First-principles data

V2MoRu3 (space group P4/mmm) / r2SCAN meta-GGA / electronic density of states near the Fermi level (within about 0.2 eV): 0.991 states/eV per atom
tetragonal intermetallic Pt₄Ni₃Ga(100) surface (space group I4/mmm, No. 139), film thickness 7.7 Å / HSE12s (remark: doubtful: the cells may be in different spin or electronic states, so their differences needn't come from the stated change) / electronic density of states near the Fermi level (within about 0.2 eV): 0.336 states/eV per atom / spin polarization near EF: -24.01 % / max. atomic spin moment ms: 1.664 μ_B
monoclinic intermetallic Ba₈ZnGa₂(110) surface (space group C2/m, No. 12), film thickness 11.0 Å / DFT (PBEsol) / electronic density of states near the Fermi level (within about 0.2 eV): 1.196 states/eV per atom
rhombohedral indium telluride (In₃Te₂) (space group R3̄m, No. 166), (112̄0) face, film thickness 6.5 Å / DFT (PBEsol) / electronic density of states near the Fermi level (within about 0.2 eV): 0.327 states/eV per atom
tetragonal thorium osmium silicide (ThOsSi₃) (space group I4mm, No. 107), (100) face, film thickness 10.5 Å / r2SCAN meta-GGA / electronic density of states near the Fermi level (within about 0.2 eV): 0.374 states/eV per atom
orthorhombic tantalum tungsten oxide (TaWO₄) (space group Pmn2₁, No. 31), (100) face, film thickness 6.9 Å / HSE06 hybrid DFT / electronic density of states near the Fermi level (within about 0.2 eV): 0.130 states/eV per atom
hexagonal intermetallic Sr₂Ag₃In₆(101̄0) surface (space group P6̄2m, No. 189), film thickness 14.6 Å / DFT (PBEsol) (remark: doubtful) / electronic density of states near the Fermi level (within about 0.2 eV): 0.367 states/eV per atom
trigonal intermetallic FeCo₃(101̄0) surface (space group P3̄m1, No. 164), film thickness 4.2 Å / r2SCAN meta-GGA / electronic density of states near the Fermi level (within about 0.2 eV): 0.853 states/eV per atom / spin polarization near EF: -67.18 % / max. atomic spin moment ms: 3.093 μ_B
tetragonal intermetallic Sc₃Zr (space group P4/mmm, No. 123) / DFT (PBEsol) / electronic density of states near the Fermi level (within about 0.2 eV): 1.509 states/eV per atom / average Fermi velocity: 2.286 10⁵ m/s / arithmetic mean of the Voigt and Reuss shear moduli: 30.84 GPa / Hill Young's modulus EH: 79.61 GPa / second-order elastic constant C11: 116.0 GPa / second-order elastic constant C12: 22.31 GPa
TiPo (space group P63/mmc), (10-10) surface, 12.9 Å film / HSE06 hybrid DFT / electronic density of states near the Fermi level (within about 0.2 eV): 0.308 states/eV per atom
NbWTe4 (space group Cm), sheet, 2 layers / rev-vdW-DF2 / electronic density of states near the Fermi level (within about 0.2 eV): 0.592 states/eV per atom
TaW (space group P-1), (010) surface, 10.5 Å film / DFT-LDA / electronic density of states near the Fermi level (within about 0.2 eV): 0.818 states/eV per atom
tetragonal intermetallic BaPt₂Zn₄(100) surface (space group P4₂/mnm, No. 136), film thickness 7.9 Å / DFT (PBEsol) / electronic density of states near the Fermi level (within about 0.2 eV): 0.380 states/eV per atom
cubic intermetallic ScPt₂In(110) surface (space group Fm3̄m, No. 225), film thickness 11.5 Å / r2SCAN+SOC (remark: doubtful) / electronic density of states near the Fermi level (within about 0.2 eV): 0.461 states/eV per atom
hexagonal nickel germanide (NiGe) (space group P6/mmm, No. 191), (101̄0) face, film thickness 5.7 Å / r2SCAN meta-GGA (remark: doubtful: the k-mesh, or the interpolation on it, may be too coarse) / electronic density of states near the Fermi level (within about 0.2 eV): 0.590 states/eV per atom
tetragonal intermetallic RuCuAl₃(110) surface (space group I4mm, No. 107), film thickness 4.4 Å / BLYP / electronic density of states near the Fermi level (within about 0.2 eV): 0.507 states/eV per atom